First-principles data

formula & space group & system & method & calculated band gap [eV] & lab value \\
\hline
zirconium oxysulfide (ZrOS) & P213, No. 198 & - & GGA-PBEsol & 2.36 & - \\
tausonite (STO) & - & +1% biaxial strain in the (110) plane & GGA-PBEsol & 1.70 & unstrained SrTiO3 (Pm-3m): band gap = 3.2 eV (298 K) \\